crystal; space group; case; functional; near-Fermi-level density of states (DOS, window half-width ≈ 0.2 eV) [states/eV per atom]; spin polarization ratio near the Fermi energy [%]; largest atomic spin magnetic moment [μ_B]; strain energy [meV atom⁻¹]; average in-plane normal stress (+ tensile, − compressive) [GPa]
Co3Ni2Pd; #187; -1.5% equibiaxial strain in (11-20), other strain components zero; r2SCAN+rVV10; 0.890; -68.91; 2.005; 8.136; -8.104